We ran DFT (PBE) on willemite-II Si3N4 in I-43d (-1.5% biaxial strain in the (111) plane) and found that its strain energy is 8.342 meV/atom and its half-trace of the in-plane stress tensor (compression negative) is -9.270 GPa.